Task: estimate the the study of a defect in DD-RSH-CAM (on r2SCAN's structures) result for the N vacancy in LiBe4AlN4 in C2/m.
Answer: donor ionization energy of the anion vacancy relative to the conduction band edge from DD-RSH-CAM 1.52 eV, defect acceptor ionization energy EA − EV from DD-RSH-CAM 5.17 eV and distance of the deepest charge transition level from the closer band edge, calculated with DD-RSH-CAM 1.60 eV

Q: What does the study of a defect in DD-RSH-CAM (on r2SCAN's structures) give for N vacancy in Sr2(CN2)Cl2 in C2/m?
A: The donor ionization energy of the anion vacancy relative to the conduction band edge from DD-RSH-CAM is 1.74 eV, the defect acceptor ionization energy EA − EV from DD-RSH-CAM is 6.06 eV and the distance of the deepest charge transition level from the closer band edge, calculated with DD-RSH-CAM is 1.74 eV.

Q: What does the study of a defect in DD-RSH-CAM (on r2SCAN's structures) give for the O vacancy in K2BeO2 in P21/c?
A: The donor ionization energy of the anion vacancy relative to the conduction band edge from DD-RSH-CAM is 2.57 eV and the distance of the deepest charge transition level from the closer band edge, calculated with DD-RSH-CAM is 3.49 eV.